Simulation summary

- Fe(OH)Cl (P21/c): r2SCAN+U+rVV10 net magnetic moment μ 0.0 μ_B/atom
- Sr6BiFe(BO3)6 (R-3), (31-42)-oriented surface, 2 O termination above O, from the bulk band edges: hybrid DFT (HSE06) electron affinity (EA) 2.7 eV
- α-MnSe (Fm-3m), (210)-oriented surface, MnSe termination above MnSe, from the bulk band edges: hybrid DFT (HSE06) ionization energy 5.1 eV
- Ba4Bi2O (I4/mmm), (001)-oriented surface, Ba termination above Bi: r2SCAN+rVV10 surface formation energy 0.4 J m⁻²
- NaSi (C2/c), Al on Si's site, site 8f at 0.1 0.46 0.86, in the growth that favours it most: r2SCAN with HSE06 band edges (remark: further charges may be stable) midgap formation energy 1.02 eV
- Li3BS3 (Pnma), P substituting for S, Wyckoff position 4c at (0.3, 0.25, 0.16): r2SCAN with HSE06 band edges emission FWHM at 300 K for hole capture in charge state -1 0.52 eV
- B1 HfN, dilute S impurity: DFT (r2SCAN) (remark: it replaces N) ΔH_soln (at solute saturation) 2.66 eV, volume change 10.8 Å³ per solute atom
- Cd4BeS5 (I-4), (100)-oriented surface, Cd termination above S, from the bulk band edges: hybrid DFT (HSE06) electron affinity (EA) 4.1 eV
- Ru3Al2B2 (Cmmm), (110)-oriented surface, Al termination above B: DFT (r2SCAN) change in distance of the outermost Al atoms from the slab midplane on relaxation -0.12 Å
- AlV2O4 (I41/amd), (110)-oriented surface, a half layer of Al termination above V2O4: DFT (r2SCAN) surface formation energy 1.9 J m⁻²
- SrGa2Te4 (Cccm), (001)-oriented surface, a half layer of Sr termination above Te, from the bulk band edges: r2SCAN+rVV10 ionization energy 4.1 eV
- Ba4SrAu3 (Cc), (100) surface, ending in Ba over Au and, on the other side, ending in Sr over Au: DFT (r2SCAN) averaged surface energy E_surf 0.39 J m⁻², directionally averaged mean tensile surface stress f 0.1 N/m